r2SCAN run on Sc2PdBaSe4 (Cmcm) finished: dNN(Pd–Se) = 2.50 Å, dNN(Sc–Se) = 2.69 Å, dNN(Ba–Se) = 3.10 Å
r2SCAN run on LuSb2O4Cl (P4/mmm) finished: dNN(Sb–O) = 2.15 Å, dNN(Lu–O) = 2.32 Å, dNN(Sb–Cl) = 3.29 Å
r2SCAN run on GaLa6Si2 (Immm) finished: closest Si–Si contact distance = 2.37 Å, dNN(La–Si) = 3.08 Å, dNN(La–Ga) = 3.21 Å
r2SCAN run on Au2Ag2Sb (P4/mbm) finished: dNN(Ag–Au) = 2.78 Å, dNN(Au–Sb) = 2.99 Å
r²SCAN+rVV10 run on Ce3NaRb4Te8 (R-3m) finished: dNN(Ce–Te) = 3.11 Å, dNN(Na–Te) = 3.24 Å, dNN(Rb–Te) = 3.58 Å
r2SCAN run on Sn4Rh (Ccce) finished: dNN(Rh–Sn) = 2.75 Å
r2SCAN run on Fe2Ag2Sr3O5Se2 (I4/mmm) finished: dNN(Fe–O) = 1.86 Å, dNN(Sr–O) = 2.54 Å, dNN(Ag–Se) = 2.77 Å
r2SCAN run on InCuPd4 (C2/m) finished: dNN(Pd–Cu) = 2.73 Å, dNN(Pd–In) = 2.74 Å
r2SCAN run on PdRh3B2 (Pm) finished: dNN(Rh–B) = 2.04 Å, dNN(Pd–B) = 2.18 Å
r²SCAN+rVV10 run on B2 potassium chloride finished: dNN(K–Cl) = 3.23 Å
r²SCAN+rVV10 run on La4SiSb2 (I-42d) finished: dNN(La–Si) = 3.04 Å, dNN(La–Sb) = 3.21 Å
r2SCAN run on Sn2CoMg (Cmcm) finished: dNN(Co–Sn) = 2.63 Å, dNN(Mg–Co) = 2.79 Å
r²SCAN+rVV10 run on C36H20N10O10Pb2 (P-1) finished: dNN(C–H) = 1.08 Å, dNN(O–N) = 1.23 Å, dNN(C–O) = 1.25 Å, dNN(C–N) = 1.32 Å, closest C–C contact distance = 1.37 Å, dNN(Pb–O) = 2.46 Å
r²SCAN+U+rVV10 run on VCs2I2Cl4 (Immm) finished: dNN(V–Cl) = 2.31 Å, dNN(V–I) = 2.76 Å, dNN(Cs–Cl) = 3.70 Å
r2SCAN run on PaScLi2S4 (P2/m) finished: dNN(Li–S) = 2.62 Å, dNN(Sc–S) = 2.63 Å, dNN(Pa–S) = 2.72 Å
r2SCAN run on GaBi3O6 (P21/c) finished: dNN(Ga–O) = 2.00 Å, dNN(Bi–O) = 2.19 Å
r²SCAN+rVV10 run on C9H17B9FeO2 (P-1) finished: dNN(H–C) = 1.08 Å, dNN(C–O) = 1.14 Å, dNN(H–B) = 1.19 Å, dNN(Fe–H) = 1.61 Å
r2SCAN run on Li3SmY2Se6 (C2/m) finished: dNN(Li–Se) = 2.82 Å, dNN(Y–Se) = 2.86 Å, dNN(Sm–Se) = 2.90 Å
r2SCAN run on IrZrBa2O6 (Fm-3m) finished: dNN(Ir–O) = 2.01 Å, dNN(Zr–O) = 2.09 Å, dNN(Ba–O) = 2.90 Å
r2SCAN run on AgRhZr4 (Cmmm) finished: dNN(Zr–Ag) = 2.91 Å, dNN(Zr–Rh) = 2.91 Å
r²SCAN+rVV10 run on C3H10Cl2N2 (P21/c) finished: dNN(H–N) = 1.03 Å, dNN(C–H) = 1.09 Å, closest N–N contact distance = 1.45 Å, dNN(C–Cl) = 1.77 Å, dNN(H–Cl) = 2.18 Å
r2SCAN run on LaCo2SbN (Cmcm) finished: dNN(Co–N) = 1.83 Å, dNN(Co–Sb) = 2.55 Å, dNN(La–N) = 2.69 Å
r2SCAN run on ZnIrHf (Cmcm) finished: closest Zn–Zn contact distance = 2.58 Å, dNN(Ir–Zn) = 2.64 Å, dNN(Hf–Ir) = 2.71 Å
r2SCAN run on Sc5RhIn4 (P4/mmm) finished: dNN(Sc–Rh) = 2.78 Å, dNN(Sc–In) = 3.13 Å